Formula, Method, Remark, Reaction energy (each species adsorbed separately) [eV]
the reaction PF* → F* + P* on Si-terminated NiSi2(111), RPBE//rev-vdW-DF2, not checked against measurements, -1.86